First-principles data

crystal & symmetry & system & functional & remark & result \\
\hline
MgPtIn & - & (100) film, about 14 Å thick & HSE06 hybrid DFT & - & density of states within about 0.2 eV of the Fermi energy 0.201 states/eV per atom \\
MgZr2 & No. 12 & (10-11) slab, 5.5 Å film & r2SCAN meta-GGA & - & density of states within about 0.2 eV of the Fermi energy 0.864 states/eV per atom \\
Ti3GeC & No. 63 & - & DFT-LDA & - & density of states within about 0.2 eV of the Fermi energy 0.637 states/eV per atom \\
ZrTiCoPd & P4mm & (110) surface, 8.3 Å film & DFT-LDA & - & density of states within about 0.2 eV of the Fermi energy 0.921 states/eV per atom \\
Pt4Ni5 & - & (100) thin film, about 8 Å thick ({110} on the underlying cubic axes), with Fe for the outermost Ni & optPBE-vdW & - & density of states within about 0.2 eV of the Fermi energy 1.138 states/eV per atom; spin polarization near EF -40.11 %; maximum site-projected spin moment 3.010 Bohr magnetons \\
ThAu2Si2 & No. 139 & (100) slab, 6.5 Å film & r2SCAN meta-GGA & - & density of states within about 0.2 eV of the Fermi energy 0.499 states/eV per atom \\
YAlSi & - & (110) thin film, about 7 Å thick (on the ordered crystal's own axes), with Ga for the outermost Al & HSE06 hybrid DFT & - & density of states within about 0.2 eV of the Fermi energy 0.334 states/eV per atom \\
Ag5Al3 & - & (100) thin film, about 9 Å thick ({103} on the underlying tetragonal axes), with Au for the outermost Ag & HSE12 & - & density of states within about 0.2 eV of the Fermi energy 0.232 states/eV per atom \\
TiV2C2 & - & (11-20) thin film, about 7 Å thick (on the ordered crystal's own axes), with Cr for the outermost Ti & DFT-LDA & - & density of states within about 0.2 eV of the Fermi energy 0.748 states/eV per atom; spin polarization near EF 13.43 %; maximum site-projected spin moment 1.000 Bohr magnetons \\
Ti2TaNb3 & P-1 & (100) surface, 10.4 Å film & r²SCAN+D3(BJ)-ATM & - & density of states within about 0.2 eV of the Fermi energy 1.287 states/eV per atom \\
beta-tungsten diphosphide & - & (100) slab, 6.3 Å film & rev-vdW-DF2 & - & density of states within about 0.2 eV of the Fermi energy 0.633 states/eV per atom \\
Ta2NbMo2S10 & Cm & sheet, 2 layers & r²SCAN+D3(BJ) & - & density of states within about 0.2 eV of the Fermi energy 0.370 states/eV per atom \\
SrAgGe3 & No. 107 & (100) slab, 4.5 Å film & PBEsol+D3(BJ) & doubtful & density of states within about 0.2 eV of the Fermi energy 0.614 states/eV per atom \\
ordered IrIn0.5Ga0.5 & No. 123 & (110) slab, 8.4 Å film & r2SCAN meta-GGA & - & density of states within about 0.2 eV of the Fermi energy 0.653 states/eV per atom \\
V2PtSi2 & No. 127 & (100) slab, 12.4 Å film & r2SCAN meta-GGA & doubtful & density of states within about 0.2 eV of the Fermi energy 0.561 states/eV per atom; spin polarization near EF 14.09 %; maximum site-projected spin moment 2.215 Bohr magnetons \\
Hf2Ni4ZnGa & - & (10-10) thin film, about 10 Å thick & DFT (PBEsol) & - & density of states within about 0.2 eV of the Fermi energy 0.577 states/eV per atom \\
Co3PdNi3 & No. 107 & (100) slab, 6.3 Å film & DFT (PBEsol) & - & density of states within about 0.2 eV of the Fermi energy 1.253 states/eV per atom; spin polarization near EF -74.17 %; maximum site-projected spin moment 1.956 Bohr magnetons \\
VCo2NiSi5 & P3m1 & (11-20) surface, 3.8 Å film & BEEF-vdW & - & density of states within about 0.2 eV of the Fermi energy 0.674 states/eV per atom \\
Hf2Ti2N3 & No. 12 & - & HSE06 hybrid DFT & - & density of states within about 0.2 eV of the Fermi energy 0.336 states/eV per atom \\
Nb5Bi & No. 65 & (100) slab, 9.2 Å film & AM05 & - & density of states within about 0.2 eV of the Fermi energy 0.934 states/eV per atom \\
ZrTiMoPd & No. 216 & (110) slab, 9.1 Å film & mBEEF & - & density of states within about 0.2 eV of the Fermi energy 0.782 states/eV per atom \\
CaCo2Si2N & No. 139 & (100) slab, 7.4 Å film & r2SCAN meta-GGA & - & density of states within about 0.2 eV of the Fermi energy 0.541 states/eV per atom \\
Rh5Zn4Si & No. 123 & (110) slab, 4.2 Å film & DFT (PBEsol) & doubtful & density of states within about 0.2 eV of the Fermi energy 1.153 states/eV per atom \\
1T-niobium ditelluride & - & free-standing 2D crystal, 4 layers & r²SCAN+D3(BJ) & - & density of states within about 0.2 eV of the Fermi energy 0.627 states/eV per atom \\